DFT results

| compound | symmetry | system | method | remark | result |
|---|---|---|---|---|---|
| Au3SnSb | P2/m | - | LDA | - | density of states N(E) averaged over approximately E_F ± 0.2 eV 0.336 states/eV per atom |
| Mn2SSe | P3m1 | - | GGA-PBEsol | doubtful | density of states N(E) averaged over approximately E_F ± 0.2 eV 0.378 states/eV per atom; spin polarization around the Fermi energy -38.65 % |
| SnGe | P6_3mc | +1.2% [0001] uniaxial strain | GGA-PBE | - | density of states N(E) averaged over approximately E_F ± 0.2 eV 0.040 states/eV per atom |
| VTe2 | - | two-dimensional crystal | LDA | doubtful | density of states N(E) averaged over approximately E_F ± 0.2 eV 0.854 states/eV per atom; spin polarization around the Fermi energy -8.54 % |